DFT (r2SCAN) predicts that Ti6ZnIn3 in P21/m has a states at the Fermi level per eV per atom of its element (Ti 3d) of 0.59, a states at the Fermi level per eV per atom of its element (Zn 3d) of 0.008, a states at the Fermi level per eV per atom of its element (In 5s) of 0.011 and a states at the Fermi level per eV per atom of its element (In 5p) of 0.15.
DFT (r2SCAN) gives TiNbAl in P63/mmc a states at the Fermi level per eV per atom of its element (Ti 3d) of 0.47, a states at the Fermi level per eV per atom of its element (Nb 4d) of 0.54 and a states at the Fermi level per eV per atom of its element (Al 3p) of 0.077.
DFT (r2SCAN) predicts that the nickel ruthenium boride NiRu<sub>2</sub>B<sub>2</sub> in P4/mbm has a states at the Fermi level per eV per atom of its element (Ni 3d) of 0.94, a states at the Fermi level per eV per atom of its element (Ru 4d) of 0.92 and a states at the Fermi level per eV per atom of its element (B 2p) of 0.093.
DFT (r2SCAN) predicts that the tantalum gallium silicide Ta<sub>4</sub>GaSi in P4/mcc has a states at the Fermi level per eV per atom of its element (Ta 5d) of 0.67, a states at the Fermi level per eV per atom of its element (Ga 4s) of 0.011, a states at the Fermi level per eV per atom of its element (Ga 4p) of 0.078 and a states at the Fermi level per eV per atom of its element (Si 3p) of 0.058.
DFT (r2SCAN) predicts that the Zr-Ag-Zn compound ZrAgZn<sub>17</sub> in R3m has a states at the Fermi level per eV per atom of its element (Zr 4d) of 0.99, a states at the Fermi level per eV per atom of its element (Ag 4d) of 0.027 and a states at the Fermi level per eV per atom of its element (Zn 3d) of 0.006.
DFT (r2SCAN) gives the Nb-Pd-Pt compound NbPd<sub>2</sub>Pt<sub>5</sub> in I4/mmm a states at the Fermi level per eV per atom of its element (Nb 4d) of 0.46, a states at the Fermi level per eV per atom of its element (Pd 4d) of 1.08 and a states at the Fermi level per eV per atom of its element (Pt 5d) of 0.94.
DFT (r2SCAN) gives Zr5SnSb2 in I4/mcm a states at the Fermi level per eV per atom of its element (Zr 4d) of 1.10, a states at the Fermi level per eV per atom of its element (Sn 5s) of 0.008, a states at the Fermi level per eV per atom of its element (Sn 5p) of 0.12, a states at the Fermi level per eV per atom of its element (Sb 5s) of 0.013 and a states at the Fermi level per eV per atom of its element (Sb 5p) of 0.078.
r2SCAN+rVV10 predicts that Cs3PbCe3Te8 in R-3m has a states at the Fermi level per eV per atom of its element (Pb 6s) of 0.044, a states at the Fermi level per eV per atom of its element (Pb 6p) of 0.001, a states at the Fermi level per eV per atom of its element (Ce 5d) of 0.012, a states at the Fermi level per eV per atom of its element (Ce 4f) of 3.73, a states at the Fermi level per eV per atom of its element (Te 5s) of 0.00 and a states at the Fermi level per eV per atom of its element (Te 5p) of 0.034.